DFT results

crystal, symmetry, system, theory, remark, result
hexagonal NbW4CrN6, P-6m2, non-spin-polarized, r2SCAN, -, N(E) within ~0.4 eV of E_F 0.598 states/eV per atom
Ga3B4N4P3, R3m, at 3 GPa, rev-vdW-DF2, -, N(E) within ~0.4 eV of E_F 0.100 states/eV per atom
Hf2MnAu9, P4/mmm, -, optPBE-vdW, -, N(E) within ~0.4 eV of E_F 0.860 states/eV per atom; DOS spin polarization near E_F -17.66 %; max. atomic spin moment m_s 4.126 μ_B
Ti7Ni6, R-3m, +1.5% biaxial strain in the (0001) plane, HSE06, doubtful: the cell's symmetry or starting geometry may have kept it from a lower structure, N(E) within ~0.4 eV of E_F 0.829 states/eV per atom; ΔE vs. the undeformed cell 8.024 meV per atom; mean in-plane stress (negative in compression) 3.214 GPa